Calculated properties

Ni5NbLi2Sb2 (I4/mmm, no. 139)
functional: r²SCAN
net magnetic moment: 0.00 μB per atom

Zn3Pd3IrLi(11-20) surface (R-3m, no. 166)
functional: r²SCAN
surface energy: 1.61 J/m²

Nb3Sb4Te3 (Im-3m, no. 229), interstitial H atom
functional: r2SCAN+rVV10
binding energy of one added H atom: -0.21 eV
volume that one added H atom takes up: 3.9 Å³
change of the cell's net moment with one H atom added: 0.00 μB

GaP6N11 (Cm)
functional: r2SCAN+rVV10
shear modulus: 130 GPa
Young's modulus: 316 GPa

Zn2Ni8N3 (Cmmm, no. 65)
functional: r²SCAN
density: 8.12 g/cm³
energy above competing phases: 34 meV/atom
cohesive energy: 4.29 eV/atom
states at Fermi level: 0.62 per eV per atom

Cs2GaNH2F4 (P2_1, no. 4)
functional: derived from HSE06, and from the study of self-trapping (r2SCAN, with the carrier's self-interaction removed), with any spin-orbit correction
calculated band gap, with any spin-orbit shift, less the depth of the self-trapped hole's level: 1.73 eV

Ni2MgF6 (P-31m, no. 162)
functional: r2SCAN+U+rVV10
remark: the magnetic order is undecided
largest atomic moment: 1.75 μB
magnetisation: 0.00 T
lead of parallel spins over the best other order: 0.0 meV per magnetic atom

GaHgCa2 (Fm-3m, no. 225)
functional: r²SCAN
formation energy: -0.54 eV per atom

In3La7O2(001) surface (I4/mmm, no. 139)
functional: r²SCAN
adsorption energy of whole N2 in r2SCAN: -1.07 eV

CuAu-I Ga0.5Al0.5As(112) surface
functional: r²SCAN
ionization potential: 5.40 eV

aeschynite-type WCrYO6
functional: r²SCAN
free energy of adsorbed OH: 1.05 eV

Tc2Cr2Ti3 (R-3m, no. 166)
functional: r²SCAN
net magnetic moment: 0.00 μB per atom

ScLi3Cl6 (P6_3/mcm, no. 193)
functional: r2SCAN+rVV10
net magnetic moment: 0.00 μB per atom

Au4Ti4C3 (R-3m, no. 166)
functional: r²SCAN
formation energy: -0.68 eV per atom

ZnPbO2 (P3_121, no. 152)
functional: r²SCAN
net magnetic moment: 0.00 μB per atom

Hf2Sc4C4NBr (P-3m1, no. 164)
functional: r²SCAN
share of the equilibrium shape on its main form of face: 67 %
elongation of the equilibrium shape: 1
sphericity of the equilibrium shape: 0.64
formation energy of a 5 nm particle: -1.036 eV per atom